Computed values

1. FeCo2Ga in Fm-3m, Zn substituting for Fe, 1 in 8: PBEsol DOS within ~0.4 eV of E_F 0.516 states/eV per atom, near-E_F spin polarization -2.71 %, net spin magnetic moment per cell 34.36 μ_B, largest atomic spin magnetic moment 2.763 μ_B
2. hexagonal Mg3Sc3Rh2 in P-62m, No. 189, Lu(Sc) center, substituted fraction x = 1/9: r²SCAN DOS within ~0.4 eV of E_F 0.684 states/eV per atom
3. hexagonal MgCu2 in P6_3/mmc, No. 194, V(Mg)[0] center, calculated in a cell of 36 atoms: HSEsol DOS within ~0.4 eV of E_F 0.300 states/eV per atom
4. tetragonal Nb3VRu4 in P4/mmm, No. 123, v(V)[0] center, calculated in a cell of 32 atoms: HSEsol DOS within ~0.4 eV of E_F 0.638 states/eV per atom
5. hexagonal AmCl3 in P6_3/m, No. 176: r²SCAN (remark: doubtful) DOS within ~0.4 eV of E_F 0.990 states/eV per atom, near-E_F spin polarization 100 %
6. RuPtO4 in P21/c, neutral O vacancy (next to 2 Pt and 1 Ru), 24-atom cell: PBEsol DOS within ~0.4 eV of E_F 0.524 states/eV per atom
7. orthorhombic TiRuNiAl in Pmmm, No. 47: OFR2 DOS within ~0.4 eV of E_F 0.671 states/eV per atom
8. Y8CTe3S3 in R-3m, neutral Y vacancy (5-fold site), 30-atom cell: LDA DOS within ~0.4 eV of E_F 0.480 states/eV per atom
9. tetragonal IrPt2Ni3Al6 in P4mm, No. 99, V(Ni)[0] center (next to 8 Al, 1 Ir and 5 Ni), calculated in a cell of 48 atoms: optB86b-vdW (remark: doubtful: a reported test of magnetic order or of stability may not show what is said of it) DOS within ~0.4 eV of E_F 0.358 states/eV per atom
10. cubic Laves phase LaRh2, Pt(Rh) center, substituted fraction x = 1/16: PBEsol (remark: doubtful) DOS within ~0.4 eV of E_F 0.610 states/eV per atom
11. Ca2NiAgC in P4/mmm, neutral Ca vacancy, 30-atom cell: HISS DOS within ~0.4 eV of E_F 0.269 states/eV per atom
12. B2 NiAl in Pm-3m, Mo substituting for Ni, 1 in 16: HSE06 DOS within ~0.4 eV of E_F 0.344 states/eV per atom